[PET-MAD-S 1.6 (machine-learned potential)] ordered InSb0.5As0.5 (P-4m2, tetragonal), neutral antimony vacancy, supercell size: 32 atoms, reference: pure elements: formation energy = 2.53 eV
[PET-OMat-S (machine-learned potential)] NaLiTiCoO4 (Cm, monoclinic): highest zone-centre vibration of the computed cell = 596.1 cm⁻¹
[PBEsol] (001)-oriented RuSbS surface (P2_1/c, monoclinic), 5.7 Å thin film: surface energy = 1.13 J/m2
[PBE0] GeSi5 (P2/m, monoclinic), nitrogen at the germanium position, 1 out of 4 (remark: doubtful: the moment doesn't fit the electron count, so bands are partly filled on this k-mesh): calculated gap between filled and empty levels = 0.000 eV, net spin moment of the cell = 0.500 μB, largest spin moment on one atom = 0.159 μB
[PBEsol] GaAlPSb (R3m, rhombohedral), germanium at the antimony position, x_Ge = 25%: density of states within about 0.4 eV of the Fermi level = 0.145 states/eV per atom
[r²SCAN] Nb2CSn MAX phase, nitrogen at the carbon position, x_N = 12.5%: lattice constant a = 3.271 Å, lattice constant c = 13.71 Å, mean distance from the doped site to its 6 nearest neighbours = 2.190 Å, change in volume per atom = -0.144 %
[LDA] (001)-oriented rock-salt YS surface, 16.4 Å thin film (remark: doubtful: it includes the strain energy of another functional's geometry): surface energy = 0.83 J/m2
[PBE+rVV10L] Ca2AgSi, slab model of the (010) surface, ~8 Å thick, indexed on the ordered crystal's axes, outermost Ag replaced by Hg: density of states within about 0.2 eV of the Fermi level = 0.640 states/eV per atom
[PBE+D3(BJ)] In2Ga2Se3Te (P3m1), Sn substituting for Ga (site 2 of 2), 1 in 8 (remark: doubtful: the moment doesn't fit the electron count, so bands are partly filled on this k-mesh): net spin moment of the cell = 0.556 μB, largest spin moment on one atom = 0.073 μB
[PBE] (100)-oriented K4OI2 surface (I4/mmm, tetragonal), 8.0 Å thin film: electron affinity = 1.98 eV
[rVV10] hexagonal FeTe (P6_3/mmc, hexagonal) (remark: doubtful: it includes the strain energy of another functional's geometry): formation energy = 0.16 eV/atom
[PET-OMat-S (machine-learned potential)] L10 NiPd (remark: without LO-TO splitting): highest zone-center phonon = 239 cm-1